Simulation summary

When the etch step (*C)CH3 + H(g) → *C• + CH4(g) (H• breaking the last C-C back bond; once the site has reacted with 2 H2) on diamond(100)-(2×1):H, one H on each dimer atom (cell area 1.01 nm²) is calculated with r2SCAN+rVV10, the carbon-hydrogen distance in the transition-state geometry, for the bond that forms is 1.82 Å, the r‡(C-C), bond cleaved in the reaction is 1.97 Å and the lower bound on ν‡, the imaginary frequency at the saddle point is 868 cm^-1.